Simulation summary

## CdIn [P4/mmm]
r²SCAN+rVV10 results
bulk modulus K: 50 GPa

## Li2HfPt3Be12 [Imm2]
DFT (PBEsol) results
bulk modulus K: 152 GPa

## W$_{3}$O$_{6}$(P$_{2}$O$_{7}$) [Amm2]
r²SCAN+rVV10 results
bulk modulus K: 83 GPa

## Ba$_{4}$Ca$_{2}$NdAgHf$_{8}$O$_{24}$ [P1]
r2SCAN meta-GGA results
bulk modulus K: 167 GPa

## SrTc$_{2}$Ge$_{2}$ [Imma]
r2SCAN meta-GGA results
bulk modulus K: 92 GPa

## RuBe$_{3}$ [Pmmn]
r2SCAN meta-GGA results
bulk modulus K: 184 GPa

## MgZnS2 [P-4m2]
r2SCAN meta-GGA results
bulk modulus K: 68 GPa

## Rb$_{6}$Mn$_{2}$ZrO$_{2}$F$_{10}$ [I4/mmm]
r²SCAN+U+rVV10 results
bulk modulus K: 58 GPa